First-principles data

- normal-density SiO₂ continuous random network generated by bond switching, reaction Si-O + NH3 → Si-NH2 + H-O of one molecule with one Si-O bond, one site chosen for a low-lying TS, d(Si–O) = 1.63 Å, ∠Si–O–Si = 133°, 4 O on the attacked Si, 2 Si on the leaving O: r²SCAN+rVV10 (remark: barely checked against measurements; the glass is a bond-switching model; probably about 0.2 eV too low, to judge by coupled cluster on molecules) ETS (vs. free gas + empty glass) 0.54 eV
- amorphous Al₂O₃ with 7.2 OH/nm², reaction O-[C6H15Si]* + MoCl5 → O-MoCl4* + [C6H15Si]Cl at a full inhibitor layer of butyl(dimethylamino)dimethylsilane (bound by SiMe2(nBu)(NMe2) + H* → SiC6H15* + C2H7N; 2.7 per nm²), 1.11 nm² supercell: r²SCAN+rVV10 (remark: not checked against measurements; an unconfirmed saddle; one patch of a glass that a learned potential made; the slab has a lower form) ETS relative to the separated reactants 1.15 eV, energy barrier with respect to the adsorbed state 1.79 eV
- bare Cu(111), reaction [C4H6O2]H* + RuO4 → [C4H6O2]ORuO2(OH)* at a full inhibitor layer of butanoic acid (bound by nPrCOOH → C4H7O2* + ½ H2; 6.1 per nm²), 1.48 nm² cell: r²SCAN+rVV10 (remark: not checked against measurements; an unconfirmed saddle) ETS relative to the separated reactants 0.60 eV
- bare (0001) face of ruthenium, reaction Ta(NtBu)(NMe2)3 → Ta(NtBu)(NMe2)2* + NMe2* (Ta(NtBu)(NMe2)3 = (tert-butylimido)tris(dimethylamido)tantalum) at a full inhibitor layer of (dimethylamino)trimethylsilane (bound by SiMe3(NMe2) → SiC5H14N* + ½ H2; 1.9 per nm²), less one molecule per cell,, 1.57 nm² supercell: rev-vdW-DF2//r²SCAN+rVV10 (remark: not checked against measurements; an unconfirmed saddle) ETS relative to the separated reactants -1.55 eV, energy barrier with respect to the adsorbed state 0.20 eV, ΔE‡ shift of the TS level by the inhibitor (inhibited − uninhibited, best site on each) 1.36 eV
- amorphous Si₃N₄ with 4.3×10¹⁴ cm⁻² NH₂ and 4.3×10¹⁴ cm⁻² NH, reaction N-H* + MoO2Cl2 → N-MoO2Cl* + HCl at a full inhibitor layer of acetylacetone (enol) (bound by Hacac + NH2* → C5H7O2* + NH3; 3.4 per nm²), less one molecule per cell,, 1.16 nm² supercell: optB88-vdW//r²SCAN+rVV10 (remark: not checked against measurements; its edge-sharing tetrahedra may be unusually reactive; one patch of a glass that a learned potential made; the slab has a lower form) ETS relative to the separated reactants 0.12 eV, energy barrier with respect to the adsorbed state 1.18 eV, energy of the adsorbed products relative to the separated reactants -0.05 eV, overall energy change of reaction from isolated reactants to isolated products 0.38 eV
- bare (110) face of tungsten, reaction Mo(CO)6 → Mo(CO)5* + CO* at a full inhibitor layer of 2,2,6,6-tetramethyl-3,5-heptanedione (enol) (bound by Hthd → C11H19O2* + ½ H2; 1.3 per nm²), 1.48 nm² supercell: rev-vdW-DF2//r²SCAN+rVV10 (remark: not checked against measurements; from a constrained structure, not a true saddle; the top may be a constrained point on the way into the layer) ETS relative to the separated reactants 0.93 eV, ΔE‡ shift of the TS level by the inhibitor (inhibited − uninhibited, best site on each) 5.78 eV
- amorphous HfO₂ with 6.7 OH/nm², reaction [C4H9O3P]H* + Hf(MeCp)2Me(OMe) → [C4H9O3P]Hf(MeCp)2(OMe)* + CH4 (Hf(MeCp)2Me(OMe) = methoxo(methyl)bis(methylcyclopentadienyl)hafnium) at a full inhibitor layer of butylphosphonic acid (bound by BuPO3H2 + OH* → PC4H10O3* + H2O; 3.3 per nm²), less one molecule per cell,, 1.19 nm² supercell: optB88-vdW//r²SCAN+rVV10 (remark: not checked against measurements; an unconfirmed saddle; one patch of a glass that a learned potential made) ETS relative to the separated reactants -0.40 eV, energy barrier with respect to the adsorbed state 1.00 eV